rhombohedral PdS2 (R-3m, #166) was studied in r2SCAN+rVV10, where its bulk modulus equals 43 GPa.
hexagonal HfTi2TaN4 (P63/mmc, #194) was studied in r2SCAN (remark: the magnetic order is undecided), where its net spin moment equals 0.00 μB per atom.